At the r²SCAN level, Cr₂PtPdNi₂ (space group P4/mmm) (remark: not the ground state; doubtful) shows a calculated energy gap of 0.00 eV.
At the HSE12s level, SrCaTi₂N₄ (space group P4mm) shows a calculated smallest valence-to-conduction band gap at the same k-point of 2.167 eV.
At the r2SCAN+D3(BJ) level, NbSn₂S₆ (space group C2/m) shows a cell parameter a of 13.27 Å, a cell length b of 3.552 Å, a cell length c of 8.707 Å, a theoretical density of 4.347 g/cm3, a mean nearest-neighbor separation of 2.507 Å and a conventional unit cell angle β of 103.3 °.
According to GGA-PBEsol, Co₃Ru₂Cu₂ (space group C2/m) (in the Co₃Ni₂Cu₂ lattice) has a mean density of states in a window of roughly ±0.2 eV centred on EF of 1.102 states/eV per atom, a spin polarization P close to the Fermi level of -10.64 % and a maximum spin magnetic moment on a single atom of 1.052 μB.